{"formula": "GaN(0001) with OH on three in four of the top Ga atoms and H2O on the rest", "case": "recoil ejection of N from the surface, outward normal impulse on the nitrogen atom, bound to the surface via 4 gallium neighbors and recessed 2.95 Å from the highest atom, 1.05 nm² simulation cell at 0 K", "xc": "r²SCAN molecular dynamics", "remark": "not checked against measurements; from the kinematics of one elastic head-on hit from behind, so not a sputtering threshold", "E_min for He ions to deliver the threshold recoil [eV]": 16.8, "E_min for Ne ions to deliver the threshold recoil [eV]": 12.0, "E_min for Ar ions to deliver the threshold recoil [eV]": 15.1, "E_min for Kr ions to deliver the threshold recoil [eV]": 23.7, "E_min for Xe ions to deliver the threshold recoil [eV]": 33.4, "threshold electron energy for knock-on ejection [keV]": 69.6}
{"formula": "HI* → H* + I* on PF3-precovered Ru(0001) (2.9 PF3/nm²)", "case": "lateral cell area: 1.02 nm²", "xc": "rev-vdW-DF2", "remark": "this method missed its lab check on clean surfaces' barriers; any barrier to entering the layer is left out; the saddle is mainly another motion than the bond's breaking", "transition-state energy relative to the gas-phase reactant [eV]": -0.99}
{"formula": "gas-phase dissociative ionization e⁻ + Hf(OMe)4(SMe2) → Hf(OMe)4⁺ + Me2S + 2 e⁻", "xc": "B2GP-PLYP-D3(BJ)//ωB97X-D3(BJ)", "remark": "not checked against measurements", "thermodynamic energy threshold E_thr at 0 K [eV]": 9.66}
{"formula": "clean (110) surface of tungsten", "case": "surface W atom (bonded to 10 W, and to F of the adsorbate; 0.1 Å above the adsorbate-free surface's top heavy atom; one of 7 alike) beside the adsorbed product of the step WF5* → WF4* + F* (earlier: WF6 dissociates at its bond to F), surface coverage 0.88 nm⁻²", "xc": "PBEsol ΔSCF on r²SCAN+rVV10 geometries", "remark": "its lab check passed, but had no case like this; the product may have lower forms", "BE(W 4f7/2) relative to the Fermi edge with single-line experimental calibration [eV]": 31.45, "XPS chemical shift of W 4f7/2 from the substrate component [eV]": 0.06}
{"formula": "tetragonal niobium phosphide (NbP)", "sg": "#109", "case": "freestanding 0.67-nm-thick (100)-oriented thin film, 4-atomic-layer slab, ordered F adsorption on the top side at a coverage of 2.6 × 10¹⁴ atoms/cm²", "xc": "PBEsol + non-self-consistent spin-orbit coupling on rescaled r²SCAN geometries", "Fermi-level DOS normalized per conductor atom [states/(eV atom)]": 0.548}
{"formula": "a-InZnO (In:Zn = 1:3)", "case": "Zn atom (bonded to 4 O; 3.63 Å from the defect) at an O vacancy holding one H (charge -1; as H on metal; the missing O was bonded to 1 In and 3 Zn; nearest metals In at 1.7 Å, Zn at 1.9 Å, Zn at 2.0 Å, Zn at 2.2 Å and Zn at 3.1 Å)", "xc": "r²SCAN", "remark": "such values missed their lab check; a learned potential made the glass; it may ionize in a larger cell; metals trap two of the electrons, and in HSE06 such forms are almost never as stable as charge +1; the sign means little, as η is near 1", "⁶⁷Zn quadrupolar coupling constant C_Q [MHz]": 20.1, "asymmetry parameter of the nuclear quadrupole interaction": 0.95}
{"formula": "rock-salt PbSe", "sg": "Fm-3m", "case": "interstitial Al", "xc": "DD-RSH-CAM + a hydrogenic model with r²SCAN's band mass", "remark": "a lower state may be missing; spin-orbit coupling matters here, and is left out; this method missed its lab check", "E(3+/2+) - E_VBM [eV]": 0.54, "E_CBM - E(3+/2+) [eV]": 0.00, "E(2+/+) - E_VBM [eV]": 0.54, "E_CBM - E(2+/+) [eV]": 0.00, "E(+/0) - E_VBM [eV]": 0.54, "E_CBM - E(+/0) [eV]": 0.00}
{"formula": "initially clean Al(100) with 25.1 F atoms added per nm²", "case": "recoil ejection of F from the surface, PKA: outermost F with 2 F–Al bonds to the surface, direction: outward normal, cell: 1.27 nm², temperature: 0 K", "xc": "r²SCAN molecular dynamics", "remark": "this method missed its lab check on differences between elements' cohesive energies; the fragment may still share charge with the slab where its flight was stopped; from the kinematics of one elastic head-on hit from behind, so not a sputtering threshold", "E_min for He ions to deliver the threshold recoil [eV]": 16.5, "E_min for Ne ions to deliver the threshold recoil [eV]": 9.48, "E_min for Ar ions to deliver the threshold recoil [eV]": 10.8, "E_min for Kr ions to deliver the threshold recoil [eV]": 15.7, "E_min for Xe ions to deliver the threshold recoil [eV]": 21.5, "threshold electron energy for knock-on ejection [keV]": 76.3}